According to r2SCAN+rVV10, InSnSb (space group R3m) has a Fermi-level DOS including spin-orbit effects of 0.40 per eV per atom. At the r2SCAN meta-GGA level, Sc3TeSe (space group P21/m) shows a Fermi-level DOS including spin-orbit effects of 0.60 per eV per atom. According to r2SCAN meta-GGA, Pt5InSi (space group P4/mmm) has a Fermi-level DOS including spin-orbit effects of 0.43 per eV per atom. According to r2SCAN+U, MnPtIrO6 (space group P-31c) has a Fermi-level DOS including spin-orbit effects of 0.22 per eV per atom. According to r2SCAN+rVV10, Cu3GaTe4 (space group R3m) has a Fermi-level DOS including spin-orbit effects of 0.52 per eV per atom. According to r2SCAN meta-GGA, Nb6IrSn (space group Pm-3) has a Fermi-level DOS including spin-orbit effects of 0.98 per eV per atom. According to r2SCAN meta-GGA, La2Pt2Ag3 (space group C2/m) has a Fermi-level DOS including spin-orbit effects of 0.45 per eV per atom. At the r2SCAN meta-GGA level, WMo5 (space group Cmmm) shows a Fermi-level DOS including spin-orbit effects of 0.52 per eV per atom. According to r2SCAN meta-GGA, TaCo9Al2 (space group P4/mmm) has a Fermi-level DOS including spin-orbit effects of 0.59 per eV per atom and an atomization energy per atom with SOC of 4.87 eV atom⁻¹. According to r2SCAN+rVV10, Ca6PdBi2 (space group P-62m) has a Fermi-level DOS including spin-orbit effects of 0.48 per eV per atom. According to r2SCAN meta-GGA, Sr2NiPt3Si4 (space group P-4m2) has a Fermi-level DOS including spin-orbit effects of 0.47 per eV per atom. According to r2SCAN meta-GGA, La3Ce2NpN6 (space group C2/m) has a Fermi-level DOS including spin-orbit effects of 0.49 per eV per atom.